Task: estimate the LAK on r2SCAN geometries result for an O atom (bonded to 2 In and 2 Zn; 2.57 Å from the defect) at an O vacancy holding one H (charge +1; as H on metal; the missing O was bonded to 3 In and 1 Zn; nearest metals In at 2.0 Å, Zn at 2.3 Å, In at 2.4 Å, In at 2.5 Å and Zn at 2.8 Å) in amorphous In-Ga-Zn-O (In:Ga:Zn = 2:1:3) (remark: such values missed their lab check; a learned potential made the glass; the sign means little, as η is near 1).
Answer: C_Q (e²qQ/h) of ¹⁷O -1.78 MHz